First-principles data

Crystal, Space group, System, Theory, Remark, Result
alpha-alumina, #167, "(Cl_{O} + Y_{Al}) complex, global-minimum configuration found for each charge state", HSE, not checked against measurements, "relaxation volume in charge state +1 with the Fermi level at the valence band maximum 23.0 Å3; defect relaxation volume in charge state +1 at E_F = E_CBM 31.2 Å3; slope of defect formation energy vs. (001) biaxial tensile strain, charge state +1, Fermi level at VBM -630 meV/%; minimum ∂E_form/∂ε over orientations, uniaxial tension along [100] with lateral relaxation, charge state +1, Fermi level at E_v -244 meV/%; upper limit over orientations of the formation energy vs. tensile strain slope, uniaxial stress along [100], charge +1, Fermi energy at the valence band edge -197 meV/%"
monoclinic hafnium oxide, #14, "(Sn_{Hf} + Y_{Hf}) complex, global-minimum configuration found for each charge state", HSE, not checked against measurements, relaxation volume in charge state 0 9.0 Å3
diamond cubic silicon, #227, "(S_{Si} + Ni_{i}) complex, global-minimum configuration found for each charge state", HSE, -, "relaxation volume in charge state 0 2.9 Å3; lower bound over defect orientations of the formation energy change per unit tensile biaxial strain in the (001) plane, defect charge 0 -124 meV/%; maximum dE_f/dε over defect orientations for biaxial tensile strain in the (001) plane, charge state 0 28 meV/%; strain sensitivity of the defect formation energy under [110] uniaxial tensile stress, signed minimum over orientations (q = 0) -153 meV/%; highest slope of formation energy vs. tensile strain among defect orientations, uniaxial stress along [110], charge 0 37 meV/%"